First-principles data

Task: estimate the HSE result for Ga4Ir5Nb in P4/mmm (remark: doubtful: it includes the strain energy of another functional's geometry).
Answer: energy of formation -0.6 eV per atom

Q: What does r2SCAN+rVV10 give for HfGeO4 in P21212 (remark: doubtful: it includes the strain energy of another functional's geometry)?
A: The energy of formation is -2.9 eV per atom.

Task: estimate the HSE result for CHfW in P31m.
Answer: energy of formation -0.4 eV per atom

Q: What does GGA-PBEsol give for Mo3Ta4W4 in C2/m?
A: The energy of formation is -0.1 eV per atom.

Task: estimate the GGA-PBEsol result for CsSe4TlY2 in P-6m2.
Answer: energy of formation -1.6 eV per atom

Task: estimate the GAM result for ordered Cd0.75Hg0.25Se0.5Te0.5 in Amm2.
Answer: energy of formation -0.4 eV per atom

Task: estimate the MACE-MPA-0 (machine-learned potential) result for ordered GeS0.4Se0.4Te0.2 in Cm (remark: doubtful: it relaxed to a cell whose proportions differ from the given one's by over 8%).
Answer: energy of formation -0.2 eV per atom

Q: What does GGA-PBEsol give for FeGaPt3 in C2/c?
A: The energy of formation is -0.4 eV per atom.

Task: estimate the r2SCAN+SOC result for Zr6Zn5In in Immm (remark: doubtful: it includes the strain energy of another functional's geometry).
Answer: energy of formation -0.3 eV per atom

Q: What does vdW-DF3-opt1 give for GePt2Y in P6_3/mmc (remark: doubtful: it includes the strain energy of another functional's geometry)?
A: The energy of formation is -1.0 eV per atom.

Q: What does mBEEF give for Ba2Ir2S3O in Pm (remark: doubtful: it includes the strain energy of another functional's geometry)?
A: The energy of formation is -1.2 eV per atom.

Task: estimate the r²SCAN result for O2Sn3Sr9 in P-3m1.
Answer: energy of formation -1.3 eV per atom